Simulation summary

r²SCAN gives a free-standing (110) nanofilm (thickness 1.46 nm) of cubic platinum dialuminide [Fm-3m] (7 atomic layers thick, [001] transport direction, T = 300 K) (remark: not checked against measurements) a ballistic conductance per unit width at E − E<sub>F</sub> = -0.2 eV of 13.7 G₀/nm, a ballistic conductance per unit width at E − E<sub>F</sub> = -0.1 eV of 13.2 G₀/nm, a ballistic conductance per unit width at E − E<sub>F</sub> = +0.1 eV of 13.2 G₀/nm and a ballistic conductance per unit width at E − E<sub>F</sub> = +0.2 eV of 12.8 G₀/nm.
r²SCAN predicts that P at the coincidence-site interface formed by Ir(111) and wurtzite-type AlN(000-1) with N termination (interfacial solute density of one atom per 0.77 nm², 4:3 surface cells in coincidence at 30°, AlN side strained by 1% and 1%) (remark: not checked against measurements; an idealized interface, with no sites tried inside the AlN; the fracture surfaces are metastable) has a fracture-surface segregation energy of a solute in Ir, from a bulk substitutional site to the Ir fracture surface, negative if bound of -4.39 eV.
RPBE//rev-vdW-DF2 gives SiCl<sub>3</sub>* on PF<sub>3</sub>-precovered Ni-terminated δ-Ni<sub>2</sub>Si(100) (cell axes ordered b < a < c, 2.9 PF<sub>3</sub> per nm²) (cell cross-section 1.05 nm^2) (remark: the same calculation in rev-vdW-DF2 missed its lab check on clean surfaces) a ΔE<sub>f</sub> (vs. HCl(g), SiH<sub>4</sub>(g), H<sub>2</sub>(g)) of -2.08 eV and a change in adsorbate binding energy from the clean surface (positive = weakened, negative = strengthened) of 0.72 eV.
HISS predicts that the C-Ge pair (CSi–GeSi) in alpha-quartz silica (μ<sub>tot</sub>(q = 0) = 0 μB, μ<sub>tot</sub>(q = -1) = 1 μB) (remark: one charge is never the lowest (negative U); one vibration describes it poorly; from an extrapolated curve; such barriers missed their lab check, and real ones can be far lower) has an E<sub>b</sub>,n (classical, CC diagram, q = 0 before capture) of 0.28 eV, a Marcus barrier for electron capture in charge state 0 of 0.21 eV and a non-radiative hole-capture barrier by Marcus theory, starting from charge state -1 of 2.06 eV.
LDA predicts that wurtzite ZnO with Cd on 8.33% of the cation sites ((0001) film at -3% biaxial strain, one quasi-random Zn44Cd4O48 cell, single domain) (remark: not checked against measurements; the gap is narrow, which makes responses unsure) has a piezoelectric tensor element e33 of 1.04 C/m2, a piezoelectric tensor element e31 of -0.90 C/m2, a piezoelectric tensor element e15 of -0.67 C/m2 and an e<sub>31</sub>,eff of a substrate-clamped thin film of -1.39 C/m2.
RPBE on rescaled r2SCAN geometries gives the substitutional Al-P pair (both on Ru sites) in hexagonal ruthenium [P6<sub>3</sub>/mmc] (cell with 96 lattice sites, actual separation 4.25 Å, nominal site separation 4.27 Å, 3 mutual host neighbours) (remark: the same calculation in r2SCAN missed its lab check on indium's pairs in Cu and Ag; the interaction reaches far, so further shells and periodic images may matter) an E<sub>b</sub> (positive if bound) of -0.273 eV.
ωB97M-V//ωB97X-D3(BJ) predicts that the gas-phase dissociation Cu(nacnac)(N2)⁺ → Cu(nacnac)⁺ + N2 (nacnac: N,N'-dimethyl-2,4-pentanediiminato) (remark: not checked against measurements) has a D(0 K) of 0.62 eV.
rev-vdW-DF2 gives the reaction CH3CH2I* → CH3CHI* + H* on Mo(110) precovered with 10.7 CO per nm² (1.12 nm² cell) a C-H bond length in the transition state (breaking bond) of 1.55 Å, an abs(ν<sub>imag</sub>) at the TS, rigid slab of 871 1/cm, a q<sub>Bader</sub>(ads) at the TS of -0.02 e and a ΔZPE‡ (forward) of -0.17 eV.
r2SCAN+rVV10 predicts that wurtzite-type GaN with calcium substituted on 12.5% and germanium on 12.5% of the cation sites (relaxed lattice parameters and positions (zero stress), one Ga<sub>36</sub>Ca<sub>6</sub>Ge<sub>6</sub>N<sub>48</sub> SQS, no configurational averaging) has an average effective coordination number of N of 3.6 and an average bond distance of N to its bonded neighbors of 1.947 Å.
RPBE//r2SCAN+rVV10 predicts that the etch step (*Ge)(*GeH)2Ge• + NF3(g) → (*Ge)(*GeH)2GeF + NF2(g) (the dangling bond taking F from NF3) on H-terminated Ge(110) (one H per surface Ge atom) (supercell cross-section 1.36 nm²) (remark: not checked against measurements) has a reactant adsorption energy (negative if bound) of 0.07 eV, an energy of reaction for infinitely separated reactants and products of -2.08 eV, a ΔE (separated reactants → adsorbed products) of -2.01 eV and a desorption energy of the gas-phase product of -0.07 eV.
ωB97M-V with measured sublimation enthalpies and rev-vdW-DF2's formation energy of the solid gives the reaction Ni(iPr-dad)2(g) + SiH4(g) → NiSi(s) + 2 iPr-dad(g) + 2 H2(g) (iPr-dad: 1,4-diisopropyl-1,4-diazabutadiene) (remark: this method missed its lab check) a Δ<sub>r</sub>H(298 K) of -1.04 eV.
one-shot HSE06 on r2SCAN+rVV10 orbitals and geometries predicts that a vacuum-separated HfO<sub>2</sub> (111) slab containing 6 cation layers and constructed from the monoclinic structure (space group P21/c) (bare, doped with 2 N for O and 1 O vacancy per 49 Å² cell, dopants in the middle layers) (remark: not checked against measurements; the k-mesh can miss a band edge) has an E<sub>vac</sub> − E<sub>VBM</sub> averaged over both surfaces of 7.69 eV, an EA (average of both surfaces) of 2.96 eV and a computed band-gap energy (counting any surface states) of 4.73 eV.
GGA-PBEsol predicts that polar orthorhombic (Pca21) HfO2 with Ce on 6.25% of the cation sites ((001) film at +3% biaxial strain, one quasi-random Hf30Ce2O64 cell, uniform polarization reversal with oxygen crossing the cation planes, through Pbcm) (remark: the same calculation in r2SCAN+rVV10 missed its lab check; real films switch at far lower fields) has a forward-switching intrinsic E<sub>c</sub>, from the steepest gradient of the energy–polarization path of 15.8 MV/cm and an intrinsic coercive field from the maximum slope of the switching path, backward of 15.9 MV/cm.
r2SCAN+rVV10 gives perovskite-phase BaTiO<sub>3</sub> with Sr occupying 1 of the Ba sites and Hf occupying 1 of the Ti sites in 8 formula units (single SQS, zero stress, space group R3m, pseudocubic axes a ≤ b ≤ c) (remark: not checked against measurements; includes local shifts around the defects) an average Ti polar off-centering along a of 0.100 Å, a site-averaged Ti polar displacement δ<sub>b</sub> of 0.100 Å and a site-averaged Ti polar displacement δ<sub>c</sub> of 0.100 Å.
ωB97X-D3(BJ) gives the transition state for gas-phase oxidative addition of SiH2Cl2 to IrCl3 to give Ir(SiH2Cl)Cl4 (along the triplet reaction coordinate) a Si···Cl separation in the bond undergoing cleavage of 2.22 Å, a bond order (Mayer) of the Si–Cl bond undergoing cleavage of 0.82, an Ir-Si distance (forming bond) of 2.73 Å, a Mayer bond order of the incipient Ir···Si bond of 0.35, an Ir-Cl distance (forming bond) of 2.39 Å and a Mayer bond order of the incipient Ir···Cl bond of 0.47.
r2SCAN+rVV10 predicts that the reaction Sn(C2H5)3* + F* → Sn vacancy + SnF(C2H5)3(g) at a top Sn atom (originally bonded to 6 F) on SnF<sub>4</sub>(001) surface (1.65 nm^2 surface supercell) (remark: not checked against measurements; a state may be metastable) has a desorption energy of the etching product of 2.71 eV.
r2SCAN+rVV10 gives a shorted FeCAP made of (001)-oriented Pca21 Hf<sub>0.5</sub>Zr<sub>0.5</sub>O<sub>2</sub> and Au(111) electrodes (8 cation planes thick, ordered alloy, fcc Au strained to fit the film, abrupt single-domain model, polarization counted from cubic fluorite, polarized from bottom to top, with one O moved from the film's outermost layer into the electrode at the top interface, one per 79 Å², neutral cell, planes counted from the interface that the polarization points away from) (remark: not checked against measurements; an electrode reconstructed; the defect may be spread over several sites) an average atoms-in-molecules (AIM) charge per cation in cation layer 1 of 2.61 e, an average atoms-in-molecules (AIM) charge per cation in cation layer 2 of 2.67 e, an average atoms-in-molecules (AIM) charge per cation in cation layer 3 of 2.68 e, an average atoms-in-molecules (AIM) charge per cation in cation layer 4 of 2.68 e, an average atoms-in-molecules (AIM) charge per cation in cation layer 5 of 2.68 e and an average atoms-in-molecules (AIM) charge per cation in cation layer 6 of 2.68 e.
ωB97M(2) with measured sublimation enthalpies predicts that the reaction Rh(C2H4)2(acac)(g) + 47/6 O3(g) → Rh(s) + 9 CO2(g) + 15/2 H2O(g) (acac: acetylacetonate) (remark: the same calculation in ωB97M-V missed its lab check) has a Δ<sub>r</sub>H(298 K) of -66.27 eV.
r²SCAN predicts that an O atom (bonded to 1 In and 3 Zn at 1.97 to 2.14 Å) in a-In–Ga–Zn–O with cation ratio In:Ga:Zn = 2:1:2 (defect-free, melt-quenched sample 6) (remark: such values missed their lab check; a learned potential made the glass; the sign means little, as η is near 1) has a ¹⁷O QCC (C_Q) of 1.73 MHz and an EFG asymmetry parameter η of 0.91.
RPBE//rev-vdW-DF2 gives Ir(CH<sub>2</sub>CHCH<sub>2</sub>)(CO)<sub>3</sub>* dissociation to Ir(CH<sub>2</sub>CHCH)(CO)<sub>3</sub>* + H* on O/Ir(211) with 7.7 O atoms/nm² (cell cross-section 1.82 nm^2) (remark: an adsorbed state may be short-lived; it may split as it lands; a lower path, on which other bonds change too, may exist; the path may rise further; only an estimate, as no saddle converged; the reactant is unbound in this method, so this means little) a forward activation barrier from the adsorbed reactant of 1.07 eV.
HSE06 on r2SCAN geometries gives an O atom (bonded to 3 Ga at 1.87 to 1.89 Å) in a-In–Ga–Zn–O with cation ratio In:Ga:Zn = 1:4:1 (defect-free, melt-quenched sample 8) (remark: such values missed their lab check; a learned potential made the glass) a ¹⁷O QCC (C_Q) of 6.17 MHz.
PBEsol + harmonic transition-state theory on rescaled r2SCAN geometries and vibrations gives one additional O atom incorporated in an amorphous Hf<sub>41</sub>Si<sub>11</sub>N<sub>48</sub> matrix (avg. over cells, w/o tunneling) (remark: not checked against measurements; an unconverged hop may be higher; the glass itself settled at a saddle, which makes this unsure; a most stable site has a host atom moved to another place, and a lower one may have been missed; for H in metallic glasses such barriers are mostly above the measured ones; a learned potential made the glass; may be off by several orders of magnitude) a log10 of the diffusion coefficient in m²/s at 25 °C of -49.3, a log10 of the diffusion coefficient in m²/s at 100 °C of -40.7 and a log10 of the diffusion coefficient in m²/s at 400 °C of -25.5.
r2SCAN with a full core hole predicts that an O atom (neighbours Zn at 1.89 Å (which has 4 O), Zn at 1.89 Å (4 O), In at 2.02 Å (5 O)) in a-In–Ga–Zn–O with cation ratio In:Ga:Zn = 1:3:6 (quenched sample no. 7, free of defects, convolved with a 1 eV broadening function, energies calibrated on the observed peak of ZnO) (remark: such values missed their lab check; a learned potential made the glass) has a rising-edge energy at 0.25 Mb in the O K-edge absorption spectrum of 531.66 eV, a center of gravity of the O K-edge absorption from 528 to 548 eV of 538.51 eV, an E<sub>peak</sub> (O K-edge XAS, peak 1 of 2) of 536.6 eV and an absorption peak position E<sub>peak</sub> at the O K edge (peak 2 of 2) of 540.1 eV.
ωB97X-D3(BJ) predicts that gaseous BH2(NiPr2)⁺ (doublet, cation of: (diisopropylamino)borane) has a Hirshfeld charge q(B) of 0.26 e, a Hirshfeld charge of each terminal hydrogen attached directly to the central boron of -0.01 e, a summed Hirshfeld atomic charges of the diisopropylamido ligand of 0.76 e, a Hirshfeld spin density on B of 0.06, a Hirshfeld spin population on each terminal H atom bonded to the central B of 0.04 and a summed Hirshfeld spin population over the diisopropylamido ligand atoms of 0.87.
HSE predicts that (La, V) co-doped monoclinic Hf<sub>0.5</sub>Zr<sub>0.5</sub>O<sub>2</sub> (P21/c) with 9.38% La and 9.38% V on the cation sites (relaxed lattice parameters and positions (zero stress), one Hf<sub>13</sub>Zr<sub>13</sub>La<sub>3</sub>V<sub>3</sub>O<sub>64</sub> SQS, no configurational averaging) has a tr(ε^S)/3 (static, relative) of 23.2, a lowest eigenvalue of the clamped static dielectric tensor of 18.2, an intermediate principal static κ at fixed strain of 24.0 and a highest principal component of the static clamped-strain permittivity of 27.3.
r2SCAN molecular dynamics gives the recoil ejection of SiBr from the surface of β-Si3N4(0001) with 6.0 NH2 and 6.0 NH per nm², then modified (NH2 replaced by Br: 0.7 per nm²) (1.50 nm² cell, 0 K, one simulation of a 64.16 eV kick along the outward normal to the whole SiBr unit, which is anchored by 3 Si-N bonds and whose Si sits 2.30 Å below the top atom) a ΔPE at 36.67 fs of 13.97 eV, a ΔPE at 41.91 fs of 15.09 eV, a ΔPE at 87.02 fs of 17.73 eV and a ΔPE at 105.52 fs of 17.28 eV.
harmonic transition-state theory on rev-vdW-DF2 predicts that the reaction TiF4* → TiF3* + F* on Al-terminated γ-TiAl(110) precovered with 3.7 CH3CH(CH2)CH3 per nm² (cell cross-section 1.37 nm^2) (remark: this method missed its lab check on clean surfaces' barriers; the surface itself rearranges; may include a further rebuilding of the surface; may be too fast, as any rise to the separated fragments isn't counted) has a log₁₀ of the forward rate constant k<sub>f</sub> (s⁻¹) at 200 °C of 4.3, a log₁₀ of the forward rate constant k<sub>f</sub> (s⁻¹) at 300 °C of 5.8 and a log₁₀ of the forward rate constant k<sub>f</sub> (s⁻¹) at 400 °C of 6.9.
PBEsol ΔSCF on HSE06 geometries predicts that a Si atom (bonded to 3 N at 1.72 to 1.82 Å; 1.7 Å from the defect's centre; 0.8 Å into the amorphous Si3N4 from the interface at the N face (000-1) of Al0.25Ga0.75N) at an N vacancy (charge +1; 0.8 Å into the Al0.25Ga0.75N from the interface at the N face (000-1) of Al0.25Ga0.75N) in a stack of Si<sub>3</sub>N<sub>4</sub> on polar-face Al<sub>0.25</sub>Ga<sub>0.75</sub>N (remark: atoms' shifts narrowly missed their lab check; one small model of the interface; the frozen core made Si's shifts 12% too large in test molecules) has an E<sub>B</sub>(Si 2p, with defect) − E<sub>B</sub>(Si 2p, same atom without defect) of 0.11 eV, an initial-state part of the defect-induced Si 2p BE shift (same atom, with vs. without the defect) of 0.72 eV and a final-state contribution to the Si 2p core-level shift relative to the same atom without the defect of -0.61 eV.
GGA-PBEsol gives perovskite-phase BaTiO<sub>3</sub> with Y occupying 1 of the Ti sites and F occupying 1 of the O sites in 8 formula units (most stable configuration found, fully relaxed, P1 symmetry, pseudocubic a ≤ b ≤ c) (remark: not checked against measurements; includes local shifts around the defects) a site-averaged Ti polar displacement δ<sub>b</sub> of 0.067 Å and a site-averaged Ti polar displacement δ<sub>c</sub> of 0.146 Å.
r2SCAN+rVV10//rev-vdW-DF2 predicts that the reaction Al(dmap)I2* → Al(dmap)I* + I* on Al-terminated NiAl(100) (dmap: 1-dimethylamino-2-propoxide) (remark: this method puts whole depositions too far uphill) has a ΔE<sub>rxn</sub> (species adsorbed separately) of -0.31 eV.
HSE gives the S-H pair (S<sub>N</sub>–H<sub>i</sub>) in wurtzite gallium nitride (μ<sub>tot</sub>(q = +2) = 0 μB, μ<sub>tot</sub>(q = +1) = 1 μB) (remark: one charge is never the lowest (negative U); the pair isn't bound at some charges) a configuration-coordinate difference ΔQ between the q = +2 and q = +1 equilibrium geometries of 2.58 amu^½ Å and a largest atom displacement on changing charge state, +2/+1 of 0.37 Å.
r²SCAN gives Ti on Mo's site next to a vacancy of S in 2H-MoS2 [P63/mmc] (2H polytype, at the measured lattice, charge -2, atom: S with 1 Ti at 2.37 Å and 2 Mo at 2.37 Å, 2.4 Å from the defect) (remark: the vacancy's electrons may be shared out unevenly) a ground-state q<sub>Bader</sub>(S) of -0.79 e and a defect-induced change in the Bader charge on sulfur of -0.17 e.